Simulation summary

At the DD-r2SCANH with spin-orbit coupling level, K$_2$MgTe$_2$ in Ibam shows a bandgap difference (lowest direct − fundamental, DD-r2SCANH) of 0.00 eV.

At the DD-r2SCANH with spin-orbit coupling level, Sillén-type BaBiO$_2$Br shows a bandgap difference (lowest direct − fundamental, DD-r2SCANH) of 0.07 eV.

At the DD-r2SCANH level, O3-NaScO$_2$ shows a bandgap difference (lowest direct − fundamental, DD-r2SCANH) of 0.73 eV.

At the DD-r2SCANH with spin-orbit coupling level, CuGaBr$_4$ in P$\bar{4}$2c shows a bandgap difference (lowest direct − fundamental, DD-r2SCANH) of 0.00 eV.

At the DD-r2SCANH with spin-orbit coupling level, ordered AgTe$_{0.5}$S$_{1.5}$ in Cc shows a bandgap difference (lowest direct − fundamental, DD-r2SCANH) of 0.00 eV.

At the DD-r2SCANH with spin-orbit coupling level, AgAlTe$_2$ in P$\bar{4}$m2 shows a bandgap difference (lowest direct − fundamental, DD-r2SCANH) of 0.00 eV.

According to DD-r2SCANH, LiTbCr2O8 in P-4n2 (remark: 4f levels left out) has a bandgap difference (lowest direct − fundamental, DD-r2SCANH) of 0.10 eV.

According to DD-r2SCANH with spin-orbit coupling, Li$_2$TlAlS$_4$ in I$\bar{4}$2m has a bandgap difference (lowest direct − fundamental, DD-r2SCANH) of 0.03 eV.

At the DD-r2SCANH with spin-orbit coupling level, Zn$_2$NBr in I$\bar{4}$2d shows a bandgap difference (lowest direct − fundamental, DD-r2SCANH) of 0.00 eV.

According to DD-r2SCANH with spin-orbit coupling, Cd$_2$B$_2$O$_5$ in P$\bar{1}$ has a bandgap difference (lowest direct − fundamental, DD-r2SCANH) of 0.02 eV.

According to DD-r2SCANH with spin-orbit coupling, KAu(IO3)4 in C2 has a bandgap difference (lowest direct − fundamental, DD-r2SCANH) of 0.04 eV.

According to DD-r2SCANH, Mg(SCN)$_2$ in C2/m has a bandgap difference (lowest direct − fundamental, DD-r2SCANH) of 0.53 eV.

According to DD-r2SCANH with spin-orbit coupling, Rb$_2$CaH$_4$ in I4/mmm has a bandgap difference (lowest direct − fundamental, DD-r2SCANH) of 0.00 eV.

At the DD-r2SCANH level, Na2MgTiS4 in I-4 shows a bandgap difference (lowest direct − fundamental, DD-r2SCANH) of 0.25 eV.

According to DD-r2SCANH with spin-orbit coupling, zircon-type NbBO$_4$ has a bandgap difference (lowest direct − fundamental, DD-r2SCANH) of 0.03 eV.

According to DD-r2SCANH with spin-orbit coupling, CsCuMoSe4 in I-4 has a bandgap difference (lowest direct − fundamental, DD-r2SCANH) of 0.33 eV.

According to DD-r2SCANH with spin-orbit coupling, Cs2ZrI6 in Fm-3m has a bandgap difference (lowest direct − fundamental, DD-r2SCANH) of 0.00 eV.

According to DD-r2SCANH with spin-orbit coupling, In$_2$S$_3$ in I4$_1$md has a bandgap difference (lowest direct − fundamental, DD-r2SCANH) of 0.00 eV.

At the DD-r2SCANH with spin-orbit coupling level, Ca$_2$Sn$_3$O$_8$ in C2/m shows a bandgap difference (lowest direct − fundamental, DD-r2SCANH) of 0.28 eV.

According to DD-r2SCANH with spin-orbit coupling, Ag$_2$MgF$_4$ in I4/mmm has a bandgap difference (lowest direct − fundamental, DD-r2SCANH) of 0.25 eV.

According to DD-r2SCANH with spin-orbit coupling, Li$_5$SbO$_5$ in C2/m has a bandgap difference (lowest direct − fundamental, DD-r2SCANH) of 0.39 eV.

At the DD-r2SCANH with spin-orbit coupling level, Cs2Nb3ReO12 in R3 shows a bandgap difference (lowest direct − fundamental, DD-r2SCANH) of 0.02 eV.

At the DD-r2SCANH with spin-orbit coupling level, Rb$_2$MgCl$_4$ in I4/mmm shows a bandgap difference (lowest direct − fundamental, DD-r2SCANH) of 0.18 eV.

At the DD-r2SCANH with spin-orbit coupling level, LuO(OH) in P2$_1$/m shows a bandgap difference (lowest direct − fundamental, DD-r2SCANH) of 0.01 eV.